{"formula": "Hg2CdSeS2", "sg": "Cmc21", "xc": "r2SCAN+rVV10 with independent particles and HSE06's gap", "polarization anisotropy of the absorption onset [eV]": 0.07, "high-frequency dielectric constant ε_∞ in the independent-particle approximation": 7.70, "theoretical maximum solar cell efficiency for a film 500 nm thick [%]": 26.0, "α(589 nm) [per μm]": 9.03}
{"formula": "ScTi2B2N2", "sg": "P63/mmc", "case": "spin-orbit: if heavy", "xc": "DFT (r2SCAN)", "line resistivity at 8 nm linewidth and 300 K (square cross-section, r2SCAN with any spin-orbit coupling correction) [μΩ-cm]": 46.8}
{"formula": "Rb3ReO5", "sg": "P-1", "xc": "r2SCAN0", "V/N [Å3/atom]": 21.1}
{"formula": "Ge3As2", "sg": "R-3m", "xc": "DFT (r2SCAN)", "transport spin polarisation P_t (negative for minority spin) [%]": 0.00, "minimum plasma frequency over all directions [eV]": 6.09, "maximum plasma frequency over all directions [eV]": 6.61, "ρλ product [10⁻¹⁶ Ω m²]": 13.6, "best-axis resistivity scaling figure of merit ρ_0 × λ [10⁻¹⁶ Ω m²]": 12.6, "(ρλ)_max (worst axis) [10⁻¹⁶ Ω m²]": 14.1}